DFT results

(0 1 0) Al<sub>3</sub>La<sub>3</sub>Si surface in #44, 11.0 Å film by HSE12+SOC -> WF 3.39 eV
Ru6Pt in R-3m, (11-20) surface, 6.7 Å film by DFT-HSE06 -> computed E<sub>g</sub> 0.00 eV
(0 1 0) ordered Rb<sub>0.2</sub>Na<sub>0.8</sub>I surface in #12, 6.9 Å film by DFT-HSE06 -> E<sub>vac</sub> − E<sub>CBM</sub> 2.04 eV
ordered RbInSe<sub>1.5</sub>S<sub>0.5</sub> in #6 by SevenNet-l3i5 (machine-learned potential) -> Hill shear modulus 14.46 GPa, polycrystalline Young's modulus (Hill) 37.80 GPa, highest Γ-point phonon frequency of the simulation cell 206.9 1/cm, mixing energy relative to RbInS<sub>2</sub> and RbInSe<sub>2</sub> in the R-3m structure 6.604 meV per atom, Poisson's ratio (Hill) 0.307, polycrystalline longitudinal elastic wave velocity v<sub>l</sub> 3.285 km/s
CNbTi in #160, P<sub>C</sub> center (site 2 of 2), 1 in 8 by DFT-r2SCAN -> substitution energy E<sub>sub</sub> 0.93 eV
CaPdPt<sub>8</sub>Sr<sub>2</sub> in #12, neutral Va<sub>Pt</sub> center (6-fold site), 36-atom cell, from the pure elements by DFT-HSE06 (remark: doubtful: it includes the strain energy of another functional's geometry) -> formation enthalpy 0.85 eV
AsO<sub>7</sub>Sr<sub>3</sub>V<sub>2</sub> in #8, far pair by DFT-HSE06 (remark: doubtful: the moment doesn't fit the electron count, so bands are partly filled on this k-mesh) -> computed largest energy gap near the Fermi level 1.374 eV, computed E<sub>gap</sub> (HOMO-LUMO) 0.000 eV, total spin moment per cell 1 μB, highest spin magnetic moment among all atomic sites 0.364 μB
(1 1 0) Al<sub>2</sub>CoCu<sub>2</sub> surface in #107, 8.4 Å film by DFT-r2SCAN -> magnetization M 0.26 Bohr magnetons per atom
AlCu<sub>3</sub>Pt<sub>4</sub> in #12 by DFT-r2SCAN -> heat of formation -0.48 eV/atom
CaMgGa2 in Fm-3m, (110) surface, 12.2 Å film by DFT-PBEsol -> WF 3.62 eV
Cu<sub>2</sub>La<sub>2</sub>O<sub>5</sub> in #12 by DFT-HSE06 (remark: doubtful: it includes the strain energy of another functional's geometry) -> heat of formation -2.21 eV/atom
ordered Zr<sub>3</sub>NiSi<sub>2.5</sub>Ge<sub>0.5</sub> in #1, close pair by HSE12s -> average DOS within approximately ±0.4 eV of the Fermi level 0.368 states/eV per atom
B<sub>2</sub>Mo<sub>3</sub> in #127, Rh<sub>Mo</sub> center (6-fold site), 1 in 18 by DFT-r2SCAN -> a-axis lattice constant 6.020 Å, lattice parameter c 3.133 Å, mean dopant-site bond length (CN = 6) 2.358 Å, relative variation of the volume per atom -0.047 %
ordered WS<sub>0.5</sub>Te<sub>1.5</sub> in #6, Sb<sub>W</sub> center (site 2 of 4), 12.5% Sb by LAK -> average DOS within approximately ±0.4 eV of the Fermi level 0.299 states/eV per atom
tungsten sulfide selenide in #8 by r2SCAN+D3(BJ) -> average bond length from S to its 3 closest atoms 2.404 Å, average bond length from Se to its 3 closest atoms 2.532 Å
ordered ZnS<sub>0.75</sub>Te<sub>0.25</sub> in #38, P<sub>Te</sub> center, 1 in 4 by DFT-r2SCAN -> substitution energy E<sub>sub</sub> 0.74 eV
AgIn2SbTe2 in Cmc21, (010) surface, 11.8 Å film by HISS -> computed minimum vertical band gap 1.487 eV
BaCdOSe in #186, Cu<sub>Cd</sub> center, 1 in 8 by DFT-HSE06 (remark: doubtful: it includes the strain energy of another functional's geometry) -> substitution energy E<sub>sub</sub> 1.64 eV
AlPt<sub>5</sub>Sn in #123, neutral Sn<sub>Pt</sub> center (12-fold site), 28-atom cell, from the pure elements by DFT-PBEsol -> formation enthalpy 0.01 eV
tantalum disilicide in #151, Nb<sub>Si</sub> center, 1 in 18 by DFT-r2SCAN -> a-axis lattice constant 4.792 Å, lattice parameter c 6.655 Å, mean dopant-site bond length (CN = 14) 2.876 Å, relative variation of the volume per atom 2.035 %
MnCo2Sn in Fm-3m, Ga substituting for Co, 12.5% Ga by PBEsol+DMFT -> long-time d-shell moment in the paramagnet (maximum over sites) 3.466 μB, maximum equal-time d-shell moment 3.627 μB
AtCl<sub>5</sub>La<sub>2</sub> in #6, neutral Va<sub>At</sub> center, 32-atom cell, from the pure elements by r2SCAN+D3(BJ)-ATM (remark: doubtful: it includes the strain energy of another functional's geometry) -> formation enthalpy 3.13 eV
ordered Ba<sub>0.25</sub>Ca<sub>0.75</sub>Se in #194, neutral Ca<sub>i</sub> center, 48-atom cell by DFT (LDA) -> highest spin magnetic moment among all atomic sites 0.000 μB
(1 0 1) AgAl<sub>6</sub> surface in #139, 8.6 Å film by DFT-HSE06 (remark: doubtful: it includes the strain energy of another functional's geometry) -> specific surface energy 1.02 J m-2
(0 0 1) strontium selenite surface in #11, 18.7 Å film by DFT-r2SCAN -> valence band maximum below the vacuum level 5.79 eV
SrPtH4 in Immm by vdW-DF3-opt1 -> heat of formation -0.59 eV/atom
Ti4RuPd in P4/mmm by DFT-PBEsol -> average DOS within approximately ±0.2 eV of the Fermi level 0.673 states/eV per atom, Hill shear modulus 81.96 GPa, polycrystalline Young's modulus (Hill) 211.3 GPa, C<sub>11</sub> 291.1 GPa, C<sub>12</sub> 104.7 GPa, C<sub>13</sub> 123.8 GPa
(11-20) Au<sub>4</sub>InMgSc<sub>2</sub> surface in #166, 7.0 Å film by SOGGA -> average DOS within approximately ±0.2 eV of the Fermi level 0.567 states/eV per atom
(1 1 0) Co<sub>2</sub>TaTi surface in #123, 6.0 Å film by MS0 (remark: doubtful: it includes the strain energy of another functional's geometry) -> specific surface energy 2.52 J m-2
(0 0 1) manganese metagermanate surface in #15, 7.7 Å film by DFT (LDA) (remark: not the ground state; doubtful: it includes the strain energy of another functional's geometry) -> specific surface energy 1.41 J m-2
ordered Sr<sub>3</sub>Ga<sub>4.5</sub>Al<sub>6.5</sub>Zn in #21, far pair by optPBE-vdW -> average DOS within approximately ±0.4 eV of the Fermi level 0.256 states/eV per atom
(1 1 0) ordered Mg<sub>0.5</sub>Zn<sub>0.5</sub>Hf<sub>0.5</sub>Zr<sub>0.5</sub> surface in #99, 8.7 Å film by EV93 -> WF 3.32 eV